We ran DFT (LDA) on Cu2ZnGaTe4 (Aem2, #39) and found that its mean density of states in a window of roughly ±0.4 eV centred on E_F is 0.387 states/eV per atom.
We ran optPBE-vdW on CaV2O4 (Cmcm) (remark: not the ground state; doubtful) and found that its mean density of states in a window of roughly ±0.4 eV centred on E_F is 0.498 states/eV per atom.
We ran DFT (r2SCAN) on Al8N2P4SbAs (Amm2, #38) and found that its mean density of states in a window of roughly ±0.4 eV centred on E_F is 0.040 states/eV per atom.
When Ba6Zn2HgIn3 (Immm) is calculated with WC, the mean density of states in a window of roughly ±0.4 eV centred on E_F is 0.762 states/eV per atom.
When Ag2CdSnSe4 (Ama2, #40) is calculated with SCAN+rVV10, the mean density of states in a window of roughly ±0.4 eV centred on E_F is 0.321 states/eV per atom.
We ran MS-B86bl on U4ReOsAl6 (P-3m1, #164) and found that its mean density of states in a window of roughly ±0.4 eV centred on E_F is 1.467 states/eV per atom, its spin polarization near the Fermi level is 50.92 % and its largest single-site spin moment (m_max) is 2.117 μB.
When Hf4Ag3AuCu16 (P-43m) (at 4.5 GPa) is calculated with DFT (r2SCAN), the mean density of states in a window of roughly ±0.4 eV centred on E_F is 0.413 states/eV per atom.
We ran DFT (r2SCAN) on Fe2Co3Sn (P-3m1) and found that its mean density of states in a window of roughly ±0.4 eV centred on E_F is 0.402 states/eV per atom, its spin polarization near the Fermi level is -29.75 % and its largest single-site spin moment (m_max) is 3.118 μB.
When FeCoSi (Pnma) (+2.4% biaxial strain in the (010) plane) is calculated with hybrid DFT (HSE06), the mean density of states in a window of roughly ±0.4 eV centred on E_F is 0.334 states/eV per atom, the spin polarization near the Fermi level is -35.09 % and the largest single-site spin moment (m_max) is 2.784 μB.
When Ti2AlO5 (Cmcm, #63) is calculated with DFT-PBEsol, the mean density of states in a window of roughly ±0.4 eV centred on E_F is 0.428 states/eV per atom.
When NbRu3O8 (C2/m, #12) is calculated with DFT-PBEsol, the mean density of states in a window of roughly ±0.4 eV centred on E_F is 0.709 states/eV per atom.
When WMo2TaO8 (P2/m, #10) (+3.38% shear deformation between [100] and [001]) is calculated with WC, the mean density of states in a window of roughly ±0.4 eV centred on E_F is 0.429 states/eV per atom.